| formula | symmetry | system | method | longest distance from Ag to its first shell of neighbours [Å] | strain normal to the (010) plane [%] |
|---|---|---|---|---|---|
| orthorhombic AgTi | Pmma | +2.4% (010) biaxial strain | r2SCAN meta-GGA | 2.961 | -2.115 |